compound & symmetry & case & theory & result \\
\hline
titanium aluminum carbide 312 & P63/mmc, #194 & substitutional Si impurity at the C site (Si_C), 1 of 16 replaced & PBE & lattice parameter a 3.109 Å; lattice parameter c 18.72 Å; mean dopant–neighbour distance over the 6 closest atoms 2.328 Å; per-atom volume change ΔV/V0 2.249 % \\
TaWSi4 & Cmmm & - & PBEsol & lattice parameter a 4.568 Å; cell parameter along the b axis 7.964 Å; lattice parameter c 4.566 Å; theoretical density 9.539 g/cm3; ⟨dNN⟩ 2.640 Å; minimum distance between any two atoms 2.640 Å \\
KLiTa2O6 & R3, #146 & substitutional Ba impurity at the K site (Ba_K), 1 of 4 replaced & PBEsol & lattice parameter a 5.601 Å; lattice parameter c 13.94 Å; mean dopant–neighbour distance over the 12 closest atoms 2.804 Å \\
MgZnO2 & R-3m & Cl substituting for O, under -3% of biaxial strain in the (0001) plane ({111} on the underlying cubic axes), 1 in 14 & PBEsol & lattice parameter a 2.917 Å; lattice parameter c 15.52 Å; mean dopant–neighbour distance over the 6 closest atoms 2.354 Å; per-atom volume change ΔV/V0 4.151 % \\
strontium tungstate & C2/c, #15 & substitutional Mo impurity at the W site (Mo_W), 1 of 4 replaced & PBEsol & lattice parameter a 7.636 Å; cell parameter along the b axis 11.84 Å; lattice parameter c 5.400 Å; mean dopant–neighbour distance over the 4 closest atoms 1.777 Å; per-atom volume change ΔV/V0 -0.061 % \\
Hf2NbTi5Si8 & Pmm2, #25 & substitutional Y impurity at the Hf site (Y_Hf) (site 1 of 2), 1 of 4 replaced & r2SCAN & lattice parameter a 3.639 Å; cell parameter along the b axis 7.530 Å; lattice parameter c 9.270 Å; mean dopant–neighbour distance over the 12 closest atoms 3.015 Å; per-atom volume change ΔV/V0 1.810 % \\
Ge3Si & P-4m2, #115 & substitutional As impurity at the Si site (As_Si), 1 of 8 replaced & PBEsol & lattice parameter a 3.991 Å; lattice parameter c 5.634 Å; mean dopant–neighbour distance over the 4 closest atoms 2.510 Å; per-atom volume change ΔV/V0 1.218 % \\
CoNi & R-3m, #166 & - & PBEsol & lattice parameter a 2.440 Å; lattice parameter c 12.05 Å; theoretical density 9.427 g/cm3; ⟨dNN⟩ 2.440 Å; minimum distance between any two atoms 2.440 Å \\
SnGe13Si2 & P3m1, #156 & substitutional In impurity at the Ge site (In_Ge) (site 8 of 13), 1 of 39 replaced & PBE & lattice parameter a 4.072 Å; lattice parameter c 27.05 Å; mean dopant–neighbour distance over the 4 closest atoms 2.687 Å; per-atom volume change ΔV/V0 0.761 % \\
Zr2InC MAX phase & - & substitutional Al impurity at the In site (Al_In), x_Al = 25% & PBEsol & lattice parameter a 3.321 Å; lattice parameter c 14.82 Å; mean dopant–neighbour distance over the 12 closest atoms 3.180 Å; per-atom volume change ΔV/V0 -1.313 % \\
GaB2As3 & P3m1 & C substituting for B (site 1 of 2), 1 in 8 & r2SCAN & lattice parameter a 3.594 Å; lattice parameter c 8.871 Å; mean dopant–neighbour distance over the 4 closest atoms 2.149 Å; per-atom volume change ΔV/V0 -0.174 % \\
In5AlN6 & Cm, #8 & substitutional Hg impurity at the In site (Hg_In) (site 4 of 5), 1 of 15 replaced & PBEsol & lattice parameter a 12.78 Å; cell parameter along the b axis 3.442 Å; lattice parameter c 8.249 Å; mean dopant–neighbour distance over the 4 closest atoms 2.283 Å; per-atom volume change ΔV/V0 0.450 % \\
wurtzite AlAs & P63mc & Si substituting for Al, 1 in 24 & PBEsol & lattice parameter a 4.007 Å; lattice parameter c 6.553 Å; mean dopant–neighbour distance over the 4 closest atoms 2.413 Å; per-atom volume change ΔV/V0 -0.215 % \\
CsCl-type ZrRu & - & substitutional W impurity at the Zr site (W_Zr), 1 of 16 replaced & PBE & lattice parameter a 3.259 Å; mean dopant–neighbour distance over the 8 closest atoms 2.765 Å; per-atom volume change ΔV/V0 -1.008 % \\
NbWSe2Te2 & P3m1, #156 & substitutional Cl impurity at the Se site (Cl_Se) (next to 3 Nb), 1 of 8 replaced & PBE+D3(BJ) & lattice parameter a 3.443 Å; lattice parameter c 13.22 Å; mean dopant–neighbour distance over the 3 closest atoms 2.584 Å; per-atom volume change ΔV/V0 -0.364 % \\
CoNi3Si8 & Pm-3m, #221 & substitutional Al impurity at the Si site (Al_Si), x_Al = 12.5% & PBEsol & lattice parameter a 5.376 Å; mean dopant–neighbour distance over the 4 closest atoms 2.371 Å; per-atom volume change ΔV/V0 1.124 % \\